compound & space group & theory & result \\
\hline
hexagonal Sr3Al5 & P6_3/mmc, no. 194 & r2SCAN & ε2^inter(3 eV) 12; ε2^inter(5 eV) 4.3 \\
Zr2SnP & R3m & r2SCAN & ε2^inter(0.5 eV) 37; ε2^inter(0.75 eV) 32; ε2^inter(1 eV) 24; ε2^inter(1.25 eV) 19; ε2^inter(1.5 eV) 19; ε2^inter(2 eV) 19 \\